Calculated properties

We ran r²SCAN on the (011) face of Ge2SiS6 (Ibam) and found that its surface energy is 0.30 J/m^2.

When BiLa4Se3 (Pmmm) is calculated with r²SCAN, the minimum eigenvalue of the electron-phonon resistivity tensor ρ_e-ph at 300 K is 31.22 μΩ cm.

We ran r2SCAN+rVV10 on B1 CdTe and found that its magnetic moment is 0.00 μB per atom.

We ran r²SCAN on Zn5Rb2As4 (Cmcm) and found that its magnetic moment is 0.00 μB per atom.

We ran r2SCAN+rVV10 on InMg2LiTe4 (I-42m) and found that its highest principal lattice thermal conductivity (LTC) at 300 K from an r2SCAN phonon BTE calculation is 6.67 W m⁻¹ K⁻¹.

When Ti4Al2CO (P-3m1) is calculated with r²SCAN, the ΔE_f is -1.18 eV per atom.

We ran r²SCAN on NaZr3Te6 (P-31m) and found that its K_0 is 22 GPa.

When SnGa2Te (I-42d) is calculated with HSE06, the calculated minimum vertical gap between the valence and conduction bands is 0.60 eV.

When A15 Mo3Si (Pm-3n) is calculated with r²SCAN, the principal plasma energy ratio ħω_p,mid/ħω_p,max is 1, the solar absorptance of a flat surface is 37 %, the luminous transmittance in daylight (10 nm film) is 13 %, the plasmonic quality factor −ε_1/ε_2 at 633 nm is 0.00, the reflectance R at λ = 633 nm is 59 % and the reflectance difference between polarizations at 633 nm is 0 points.

When TaSi2 (P6222) is measured, the formation enthalpy is -28.5 kcal/mol, or -0.412 eV/atom (hexagonal, 298 K). We ran r²SCAN on hexagonal TaSi2 and found that its ΔE_f is -0.45 eV per atom.

When the (110) face of ZnAuNb3 (I4mm) is calculated with r²SCAN, the surface energy is 1.75 J/m^2.

When FeCoSi (Pnma) is calculated with r²SCAN, the principal plasma energy ratio ħω_p,mid/ħω_p,max is 1, the solar absorptance of a flat surface is 42 %, the luminous transmittance in daylight (10 nm film) is 29 %, the plasmonic quality factor −ε_1/ε_2 at 633 nm is 0.06, the reflectance R at λ = 633 nm is 52 % and the reflectance difference between polarizations at 633 nm is 1 points.

We ran r²SCAN on Sc2Ir6B (Fm-3m) and found that its volume per atom is 14.3 Å^3/atom.

We ran linear response in r2SCAN on Pd4Sr2P3 (I-4m2) and found that its λ_e-ph is 0.38.

When weberite-type TaSm3O7 (C222_1) is calculated with r2SCAN+rVV10, the shear modulus μ is 83 GPa and the Young's modulus is 209 GPa.

When VGaO3 (P6_3/mmc) is calculated with r2SCAN+U (remark: the magnetic order is undecided), the magnetic moment is 0.40 μB per atom.

When Zn2Ge3O8 (P4_332) is calculated with r²SCAN, the highest principal lattice thermal conductivity (LTC) at 300 K from an r2SCAN phonon BTE calculation is 10.88 W m⁻¹ K⁻¹.

We ran r2SCAN+U on Mn2LiP3O10 (P2_1/m) and found that its shear modulus μ is 46 GPa and its Young's modulus is 121 GPa.

When PbFCl-type ZrOS is calculated with r2SCAN+rVV10, the calculated E_gap is 1.15 eV.

When Ga2Mn3O8 (C2/m) is calculated with r2SCAN+U, the largest local moment is 3.29 Bohr magnetons, the μ_0M is 0.00 T and the lowest energy among non-FM spin configurations, referenced to FM is -17 meV per magnetic atom.

We ran r²SCAN on the (100) face of B1 ZrN and found that its surface energy is 1.59 J/m^2.

When AgHg2BS4 (Pmn21) is calculated with r2SCAN, static, by perturbation theory, the maximum static nonlinear optical coefficient d over all directions for parallel polarisations is 62.84 pm/V and the zero-frequency second-order non-linear optical coefficient d of the powder is 28.81 pm/V.

When Tl2SeBr6 (I4/m) is calculated with HSEsol (remark: without LO-TO splitting), the highest phonon wavenumber at q = 0 (without LO–TO splitting) is 220 1/cm.

We ran r2SCAN+D4 on HfHgS2 (R-3m) and found that its ΔE_f is -1.33 eV per atom.

We ran r²SCAN on GaZnPa (P6_3/mmc) (remark: the magnetic order is undecided) and found that its magnetic moment is 0.00 μB per atom.

We ran r²SCAN on Cu3IrLa2 (R-3m) and found that its magnetic moment is 0.00 μB per atom.

When HgReTi2 (P4/mmm) is calculated with the Boltzmann equation for a metal (r2SCAN, scaled by Ziman's formula, with PBEsol's spin-orbit correction), the r2SCAN Ziman electron-phonon resistivity at 77 K, SOC-corrected where applicable is 4.99 μΩ cm.

When the (110) face of elpasolite BiNaCs2Cl6 is calculated with r2SCAN+rVV10 (remark: may be polar), the surface energy is 0.79 J/m^2.

When In4Bi2O9 (Pbam) is calculated with r²SCAN, the K_0 is 75 GPa.

We ran r2SCAN+rVV10 on Tl2Re3S6 (C2/c) and found that its volume per atom is 21.5 Å^3/atom.

We ran r²SCAN on the (100) face of Ruddlesden-Popper Fe2Sr3O6 and found that its surface energy is 0.96 J/m^2.

We ran r2SCAN+U with independent particles and HSE06's gap, at 589 nm on In2V2O7 (C2/m) (gap: HSE06, wavelength: 589, thickness: 500) and found that its refractive index at 589 nm (for photon energies below the direct gap) is 2.648 and its double refraction at 589 nm (if that is longer than the direct-gap wavelength) is 1.392.